Calculated properties

Task: estimate the DFT (r2SCAN) result for trigonal Cr4Si3 (space group P-31m).
Answer: magnetic moment 0.0 μ_B/atom

Q: What does r2SCAN+rVV10 give for hexagonal cobalt(II) telluride (CoTe) (space group P63/mmc)?
A: The maximum magnetic moment on an individual atom is 1.49 μB, the saturation magnetization is 0.00 T, the magnitude of the spin polarization at the Fermi level is 0.00 % and the energetic preference for ferromagnetism over the lowest-lying alternative ordering is -14.6 meV per magnetic atom.